polar orthorhombic (Pca21) Hf0.5Zr0.5O2 with V on 6.25% of the cation sites and N on 3.12% of the anion sites (unstressed, one Hf15Zr15V2O62N2 special quasi-random structure, single-domain, long axis labelled 1, positive 3 along the polarization relative to the fluorite parent phase) was studied in r2SCAN+rVV10 (remark: not checked against measurements), where its elastic constant C44 equals 86 GPa, its elastic constant C55 equals 78 GPa and its elastic constant C66 equals 119 GPa.